Computed values

YMnCrSi2 (I-4m2), neutral Cr vacancy, 25-atom cell
functional: r2SCAN meta-GGA
mean outward displacement of first-shell atoms from the defect site: -0.103 Å
largest displacement of a host atom: 0.103 Å

BaAl4O7 (C2/c), neutral V_Al defect (site 2 of 2), 48-atom supercell, referenced to the pure elements
functional: DFT (PBEsol)
defect formation enthalpy ΔH_f: 13.2 eV

CdAs2 (P2_1/c)
functional: r2SCAN meta-GGA
formation energy per atom: -0.1 eV atom⁻¹
lab value: CdAs2 (tetragonal, I4122): formation enthalpy = -17.5 kJ/mol (298 K)

ScCr6Ge6 (P6/mmm), (10-11) surface, 7.6 Å film
functional: DFT (PBEsol)
remark: doubtful: the cells may be in different spin or electronic states, so their differences needn't come from the stated change
electronic DOS in a window of about ±0.2 eV centered on the Fermi energy: 0.774 states/eV per atom

Ca2RhAl3 (R-3m), neutral Rh vacancy, 24-atom cell
functional: mBEEF
electronic DOS in a window of about ±0.4 eV centered on the Fermi energy: 0.484 states/eV per atom

ZnWO4 (P2/c), As_Zn defect, site fraction 1/4
functional: r2SCAN meta-GGA
substitutional energy: 3.3 eV

Ta2WMo (Fm-3m), neutral W_Ta defect, 32-atom supercell
functional: r2SCAN meta-GGA
electronic DOS in a window of about ±0.4 eV centered on the Fermi energy: 0.692 states/eV per atom

CsLaTe2 (R-3m), (11-20)-oriented surface, 7.0 Å thick
functional: HSE06 hybrid DFT
electron affinity (EA): 2.5 eV